When a Fe substitutional in germanium-I (at the measured lattice, charge -2, spin 2, about D2d symmetry, nucleus: Ge with 4 Ge at 2.43 to 2.45 Å, 6.17 Å from the atom with the most spin, mean of 4 alike) is calculated with hybrid DFT (HSE06) (remark: the isotropic part lacks core polarization), the isotropic component of the germanium-73 hyperfine tensor is -1.67 MHz and the anisotropic ⁷³Ge hyperfine coupling constant b (A∥ = a + 2b) is -0.08 MHz.